Simulation summary

compound  space group  case  method  result  experiment
In2TlKSe4  I422  temperature: 600, bands: hse06, carriers: electrons, doping: 19  strained cells' levels (r2SCAN, without spin-orbit coupling)  CBM deformation potential E_def 1.7 eV  -
tenorite (CuO)  -  -  r2SCAN+U with independent particles and r2SCAN+U's gap, at long wavelengths  zero-frequency birefringence at the independent-particle level 0.395; index of refraction n(λ → ∞) at the independent-particle level 2.56  size of the birefringence = 0.54 (tenorite, single crystal), refractive index = 2.63 (tenorite, at 589 nm, single value given for biaxial crystal)